PBEsol run on IPSrZr (R3m), substitutional Na on the Sr site, on 1 of 7 sublattice sites (remark: doubtful: the average over energy may be far from the value at the Fermi level itself, and can even change the other way) finished: D(E) averaged from about 0.4 eV below to about 0.4 eV above EF = 0.539 states/eV per atom
PBEsol run on CaAg4P2 (P42/mnm) finished: D(E) averaged from about 0.4 eV below to about 0.4 eV above EF = 0.183 states/eV per atom
mBEEF run on Nb₃Pd (Pm3̄n), neutral interstitial H, Nb-rich limit, 32-atom supercell (remark: doubtful: it includes the strain energy of another functional's geometry) finished: E_f = 0.0 eV
r2SCAN run on As₂Ga₂InP (Cm), neutral P vacancy, 36-atom cell, μi = μi(pure element) finished: E_f = 3.2 eV
PBEsol run on TiGe3O8 (P2/m), neutral O vacancy (site 4 of 4), 48-atom cell, from the pure elements finished: E_f = 4.9 eV
LDA run on BaRuIrAs2, (100) film, about 8 Å thick, with Co for the outermost Ru finished: workfunction = 3.6 eV
B3PW91 run on Al₂Na₄Sc₂Se₅Te₃ (Cm) (remark: doubtful: it includes the strain energy of another functional's geometry) finished: ΔE_mix vs. P2/m Na₂AlScTe₄ and P2/m Na₂AlScSe₄ = 22.54 meV per atom
PBEsol run on AsCaMg₂Sb(112̄0) surface (P3m1), 11.2 Å slab finished: E_surf = 0.8 J/m²
PBEsol run on Ca₂LuO₈Y₃ (Cm) finished: ΔE_mix vs. Cmcm CaLu₂O₄ and Cmcm CaY₂O₄ = 0.896 meV per atom
HSE06 run on NiSi2 (Fm-3m) finished: calculated band gap = 0.0 eV
r2SCAN+D3(BJ) run on ordered K₁.₇₅Na₀.₂₅O (Imm2) (remark: doubtful) finished: mh* (harmonic average over directions) = 4.741 m_0
r2SCAN run on L21 Co₂GaHf finished: D(E) averaged from about 0.4 eV below to about 0.4 eV above EF = 0.434 states/eV per atom, degree of spin polarisation around EF = 49.10 %, maximum atom-resolved spin moment = 0.752 Bohr magnetons
PBEsol run on C₇TiZr₆ (C2/m), substitutional Hf on the Zr site (site 1 of 3), on 1 of 18 sublattice sites finished: substitutional energy = -0.1 eV
r2SCAN-L run on Ti2Ag3Al3 (Pmmm) finished: calculated band gap = 0.0 eV
HSE06 run on ZnTe (P6422), (11-20) surface, 9.2 Å film finished: calculated band gap = 1.3 eV [measured: bulk ZnTe (zincblende, F-43m): band gap = 2.3 eV]
HSE06 run on Br₅Cs₂MoO(100) surface (I4mm), 7.5 Å slab finished: maximum atom-resolved spin moment = 0.478 Bohr magnetons
PBEsol run on As₂PdY₂(101̄0) surface (P6₃mc), 14.7 Å slab finished: E_surf = 1.7 J/m²
HSE06 run on L12 Fe₃Ga (Pm3̄m), substitutional Pb on the Fe site, on 1 of 24 sublattice sites (remark: doubtful: the cells may differ in a second way, such as a distortion that only some of them made, so their differences needn't come from the stated change) finished: D(E) averaged from about 0.4 eV below to about 0.4 eV above EF = 0.321 states/eV per atom, degree of spin polarisation around EF = -30.12 %, net spin magnetisation per cell = 66.65 Bohr magnetons, maximum atom-resolved spin moment = 3.175 Bohr magnetons
r2SCAN run on InPd₄Y₅ (P4/mmm), substitutional Sr on the Y site (14-fold site), on 1 of 20 sublattice sites finished: D(E) averaged from about 0.4 eV below to about 0.4 eV above EF = 0.580 states/eV per atom
r2SCAN run on MgZn2Se2Te (Imm2), Bi substituting for Mg, 1 in 5 finished: calculated occupied-unoccupied gap = 0.685 eV
r2SCAN run on AlCr₅ (Cmmm) (remark: doubtful) finished: maximum atom-resolved spin moment = 2.859 Bohr magnetons
HSE06 run on C₄Ge₃Si₅Sn₂ (P1), neutral Si vacancy (site 2 of 5), supercell of 28 atoms finished: D(E) averaged from about 0.4 eV below to about 0.4 eV above EF = 0.089 states/eV per atom
r2SCAN run on monoclinic Cu₂S₃Si, substitutional Sb on the Si site, on 1 of 6 sublattice sites finished: substitutional energy = 2.1 eV
PBEsol run on O₂Sn, substitutional In on the Sn site in a sheet, on 1 of 12 sublattice sites finished: calculated largest spacing between adjacent energy levels near the Fermi level = 2.745 eV, calculated occupied-unoccupied gap = 0.000 eV